{"compound": "Tm2Rh3Ge", "space_group": "R-3m", "method": "r²SCAN", "density [g/cm³]": 11.62, "energy above competing phases [meV/atom]": -6, "states at Fermi level [per eV per atom]": 0.53}
{"compound": "orthorhombic Ca₃Pd₁₅Ag₂ intermetallic", "space_group": "Cmmm", "method": "r²SCAN", "density [g/cm³]": 9.78, "energy above competing phases [meV/atom]": 47, "cohesive energy [eV/atom]": 3.99, "states at Fermi level [per eV per atom]": 0.97}
{"compound": "cubic AlLaSrGeO₆", "space_group": "F4̄3m", "method": "r²SCAN", "density [g/cm³]": 6.40, "energy above competing phases [meV/atom]": 30, "cohesive energy [eV/atom]": 6.07}
{"compound": "MnRu2Te", "space_group": "Fm-3m", "method": "r²SCAN", "density [g/cm³]": 10.51, "energy above competing phases [meV/atom]": 289, "cohesive energy [eV/atom]": 4.53, "states at Fermi level [per eV per atom]": 0.49}
{"compound": "hexagonal Pt₆ZnGa₅ intermetallic", "space_group": "P6̄2m", "method": "GGA-PBEsol", "density [g/cm³]": 13.22, "energy above competing phases [meV/atom]": 60, "states at Fermi level [per eV per atom]": 0.30}
{"compound": "monoclinic Ba₃Si₆O₁₂N₂", "space_group": "Cm", "method": "r²SCAN", "density [g/cm³]": 3.93, "energy above competing phases [meV/atom]": 139, "cohesive energy [eV/atom]": 6.18}
{"compound": "rhombohedral Fr₃C₈ (francium carbide)", "space_group": "R3̄m", "method": "r2SCAN+rVV10", "density [g/cm³]": 3.82, "energy above competing phases [meV/atom]": 14, "states at Fermi level [per eV per atom]": 0.42}
{"compound": "orthorhombic MgCuAsO₄", "space_group": "Cmcm", "method": "r²SCAN", "density [g/cm³]": 4.89, "energy above competing phases [meV/atom]": 80, "cohesive energy [eV/atom]": 4.50}
{"compound": "Nd8BiO4(AsO4)7", "space_group": "P1", "method": "r²SCAN", "density [g/cm³]": 6.11, "energy above competing phases [meV/atom]": 38}
{"compound": "orthorhombic TiSrO₂F", "space_group": "Pnma", "method": "r²SCAN", "density [g/cm³]": 4.84, "energy above competing phases [meV/atom]": 173, "cohesive energy [eV/atom]": 6.00}
{"compound": "tetragonal BaTa₁₀W₁₂As₄ (barium tantalum tungsten arsenide)", "space_group": "P4/mmm", "method": "r2SCAN+rVV10", "density [g/cm³]": 15.07, "energy above competing phases [meV/atom]": 49, "cohesive energy [eV/atom]": 7.64, "states at Fermi level [per eV per atom]": 0.40}
{"compound": "orthorhombic Ba₂BiInS₅ (barium bismuth indium sulfide)", "space_group": "Cmc2₁", "experiment": "density = 5.118 g/cm³ (single crystal, 293 K, X-ray density, single-crystal X-ray diffraction)", "method": "r2SCAN+rVV10", "density [g/cm³]": 5.15, "energy above competing phases [meV/atom]": -21, "cohesive energy [eV/atom]": 4.30}
{"compound": "trigonal NaAlSnP₂ (sodium aluminum tin phosphide)", "space_group": "P3m1", "method": "r2SCAN+rVV10", "density [g/cm³]": 3.23, "energy above competing phases [meV/atom]": 36, "cohesive energy [eV/atom]": 3.58}
{"compound": "hexagonal Li₂PtSi₃ (lithium platinum silicide)", "space_group": "P6₃/mmc", "method": "r²SCAN", "density [g/cm³]": 5.64, "energy above competing phases [meV/atom]": -47, "cohesive energy [eV/atom]": 4.33, "states at Fermi level [per eV per atom]": 0.03}
{"compound": "Li3Zn2Be2Al3S10", "space_group": "Pna21", "method": "r²SCAN", "density [g/cm³]": 2.57, "energy above competing phases [meV/atom]": 20, "cohesive energy [eV/atom]": 4.08}
{"compound": "orthorhombic Tb₆HgSe₄ (terbium mercury selenide)", "space_group": "Cmcm", "method": "r2SCAN+rVV10", "density [g/cm³]": 8.73, "energy above competing phases [meV/atom]": -5, "states at Fermi level [per eV per atom]": 0.57}
{"compound": "Heusler InCu₂Sc", "method": "r²SCAN", "density [g/cm³]": 7.40, "energy above competing phases [meV/atom]": 9, "cohesive energy [eV/atom]": 3.91, "states at Fermi level [per eV per atom]": 0.36}
{"compound": "hexagonal BiAuCu₅Ca₆P₅", "space_group": "P6̄2m", "method": "r2SCANh", "density [g/cm³]": 5.20, "energy above competing phases [meV/atom]": 52}
{"compound": "rhombohedral SrCa₂CdO₄ (strontium calcium cadmium oxide)", "space_group": "R3̄m", "method": "r²SCAN", "density [g/cm³]": 4.98, "energy above competing phases [meV/atom]": 25, "cohesive energy [eV/atom]": 4.95}
{"compound": "monoclinic YInS₂ (yttrium indium sulfide)", "space_group": "C2/m", "method": "r2SCAN+rVV10", "density [g/cm³]": 4.25, "energy above competing phases [meV/atom]": 65, "cohesive energy [eV/atom]": 4.91}
{"compound": "triclinic Pb₂BF₇", "space_group": "P1̄", "method": "r2SCAN+rVV10", "density [g/cm³]": 6.65, "energy above competing phases [meV/atom]": -13, "cohesive energy [eV/atom]": 4.71}
{"compound": "rhombohedral LuIn₃O₆ (lutetium indium oxide)", "space_group": "R32", "method": "r²SCAN", "density [g/cm³]": 7.86, "energy above competing phases [meV/atom]": 33, "cohesive energy [eV/atom]": 5.15}
{"compound": "Ba2PtAu2", "space_group": "Amm2", "method": "r²SCAN", "density [g/cm³]": 9.72, "energy above competing phases [meV/atom]": 47, "cohesive energy [eV/atom]": 4.12, "states at Fermi level [per eV per atom]": 0.40}
{"compound": "rhombohedral Pd₄InGa₃ intermetallic", "space_group": "R3", "method": "r²SCAN", "density [g/cm³]": 9.96, "energy above competing phases [meV/atom]": 24, "cohesive energy [eV/atom]": 4.02, "states at Fermi level [per eV per atom]": 0.28}